defect chalcopyrite ZnAl2Se4, (0 0 1) face, top layer half a plane of Al, then 2 Se
functional: r²SCAN
average surface formation energy: 0.78 J m-2
filled surface-state position with respect to the VB maximum: 1.89 eV
lowest empty surface level below the bottom of the conduction band: 0.19 eV
mean direction-averaged surface stress (tensile positive): -0.4 N/m